Compound; Case; Theory; Remark; Result
bare Cu(111); "H2O adsorbed on a full inhibitor layer of diethyl sulfide (bound by Et2S → C4H9S* + ½ H2; 2.7 per nm²), 1.48 nm² cell"; transition-state theory on optB88-vdW//r2SCAN+rVV10; r2SCAN+rVV10 missed its lab check on layers' densities and losses; "Arrhenius parameter E_a of molecular desorption at 250 °C 0.30 eV; log10[k_des,mol (s⁻¹)] at 150 °C 11.6; log10[k_des,mol (s⁻¹)] at 250 °C 12.3; log10[k_des,mol (s⁻¹)] at 350 °C 12.7; log10[k_des,mol (s⁻¹)] at 450 °C 13.0"
pristine Ru(0001); Co(CO)3(NO) adsorbed, A = 1.01 nm² per cell; transition-state theory on optB88-vdW//r2SCAN+rVV10; not checked against measurements; "Arrhenius parameter E_a of molecular desorption at 250 °C 3.35 eV; log10[k_des,mol (s⁻¹)] at 150 °C -19.9; log10[k_des,mol (s⁻¹)] at 250 °C -12.2; log10[k_des,mol (s⁻¹)] at 350 °C -7.1; log10[k_des,mol (s⁻¹)] at 450 °C -3.4"
aminated m-HfO2(001) with 3.8 bridging NH2/nm² and 3.8 bridging OH/nm²; bis(ethylcyclopentadienyl)ruthenium adsorbed, A = 1.06 nm² per cell; transition-state theory on ωB97M-V//r2SCAN+rVV10; "not checked against measurements; crowded by its periodic images; the slab has a lower form"; "Arrhenius parameter E_a of molecular desorption at 250 °C 1.00 eV; log10[k_des,mol (s⁻¹)] at 150 °C 5.9; log10[k_des,mol (s⁻¹)] at 250 °C 8.2; log10[k_des,mol (s⁻¹)] at 350 °C 9.8; log10[k_des,mol (s⁻¹)] at 450 °C 10.9"
amorphous RuO2 film on Ru(0001) bearing 3.8 OH/nm² (model of the native oxide on Ru); "H2O adsorbed on a full inhibitor layer of acetic acid (bound by AcOH + OH* → C2H3O2* + H2O; 3.8 per nm²), A = 1.57 nm² per cell"; transition-state theory on optB88-vdW//r2SCAN+rVV10; "r2SCAN+rVV10 missed its lab check on layers' densities and losses; its electronic state is in doubt; one patch of a glass that a learned potential made"; "Arrhenius parameter E_a of molecular desorption at 250 °C 1.07 eV; log10[k_des,mol (s⁻¹)] at 150 °C 4.5; log10[k_des,mol (s⁻¹)] at 250 °C 6.9; log10[k_des,mol (s⁻¹)] at 350 °C 8.6; log10[k_des,mol (s⁻¹)] at 450 °C 9.8"
pristine Mo(110); "MoF6 adsorbed on a full inhibitor layer of butanethiol (bound by BuSH → C4H9S* + ½ H2; 5.9 per nm²), less one molecule per cell,, A = 1.54 nm² per cell"; transition-state theory on r2SCAN+rVV10; "not checked against measurements; with estimated vibrations"; "Arrhenius parameter E_a of molecular desorption at 400 °C 2.36 eV; log10 of the prefactor of molecular desorption in s⁻¹ at 400 °C 16.2; log10[k_des,mol (s⁻¹)] at 250 °C -6.6; log10[k_des,mol (s⁻¹)] at 400 °C -1.4; log10[k_des,mol (s⁻¹)] at 550 °C 1.8"
bare TiN(100); "MoCl5 adsorbed on a full inhibitor layer of 2,2,6,6-tetramethyl-3,5-heptanedione (enol) (bound by Hthd → C11H19O2* + ½ H2; 1.7 per nm²), less one molecule per cell,, 1.78 nm² cell"; transition-state theory on r2SCAN+rVV10; "not checked against measurements; its electronic state is in doubt; with estimated vibrations"; "Arrhenius parameter E_a of molecular desorption at 400 °C 6.62 eV; log10 of the prefactor of molecular desorption in s⁻¹ at 400 °C 19.3; log10[k_des,mol (s⁻¹)] at 250 °C -44.5; log10[k_des,mol (s⁻¹)] at 400 °C -30.3; log10[k_des,mol (s⁻¹)] at 550 °C -21.3"
native cobalt oxide, modelled as wurtzite CoO(0001) with 5.7 bridging OH/nm²; dicarbonyl(cyclopentadienyl)(ethyl)ruthenium adsorbed, A = 1.40 nm² per cell; transition-state theory on optB88-vdW//r2SCAN+rVV10; "not checked against measurements; this method nearly closes the oxide's gap"; "Arrhenius parameter E_a of molecular desorption at 250 °C 0.70 eV; log10[k_des,mol (s⁻¹)] at 150 °C 9.4; log10[k_des,mol (s⁻¹)] at 250 °C 11.0; log10[k_des,mol (s⁻¹)] at 350 °C 12.1; log10[k_des,mol (s⁻¹)] at 450 °C 12.8"
bare W(110); "dimethylbis(methylcyclopentadienyl)hafnium adsorbed on a full inhibitor layer of acetylacetone (enol) (bound by Hacac → C5H7O2* + ½ H2; 2.7 per nm²), 1.48 nm² cell"; transition-state theory on optB88-vdW//r2SCAN+rVV10; "not checked against measurements; with estimated vibrations"; "Arrhenius parameter E_a of molecular desorption at 250 °C 0.73 eV; log10[k_des,mol (s⁻¹)] at 150 °C 9.6; log10[k_des,mol (s⁻¹)] at 250 °C 11.3; log10[k_des,mol (s⁻¹)] at 350 °C 12.4"